First-principles data

Ca2VWO6 (space group P2_1/c)
functional: r²SCAN+U
energy above hull: 2 meV/atom
density: 5.85 g/cm³

Ba4WN4Cl2 (space group P21/m)
functional: r²SCAN+rVV10
energy above hull: 0.0 meV/atom
cohesive energy: 5.26 eV/atom
density: 5.24 g/cm³
formation energy with spin-orbit coupling: -1.702 eV/atom

ZnSn(BO3)2 (space group R-3)
functional: r²SCAN
energy above hull: 12 meV/atom
cohesive energy: 5.61 eV/atom
density: 5.20 g/cm³
formation energy with spin-orbit coupling: -2.194 eV/atom

perovskite RbCuF3 (space group I4/mcm)
functional: r²SCAN
energy above hull: 0.0 meV/atom
cohesive energy: 3.84 eV/atom
density: 4.82 g/cm³